First-principles data

Calculations on the loss of one H atom from adsorbed NH$_3$ to the Ir(211) surface, leaving NH$_2$* and H*, at a CH$_2$CHCH$_2$ precoverage of 1.8 per nm² (in-plane cell area 1.09 nm²) with harmonic transition-state theory on rev-vdW-DF2 (remark: this method missed its lab check on clean surfaces' barriers; any barrier to entering the layer is left out) yield a log10 of the reaction probability per collision from the gas (300 °C, if the layer doesn't block it) of -0.3.